Calculated properties

r2SCAN+U gives AlWO4 (P-1) a net magnetic moment of 0.00 μB/atom.
r²SCAN predicts that monoclinic Cs2LaReN4 (P21) has a shear modulus of 19 GPa and a Young's modulus of 50 GPa.
GGA-PBEsol predicts that monoclinic Cu21OTe16 (Pm) has a formation energy of -0.05 eV/atom.
r²SCAN gives the rhombohedral MgGeSe2(0001) surface (R-3m) a surface energy of 0.24 J/m2.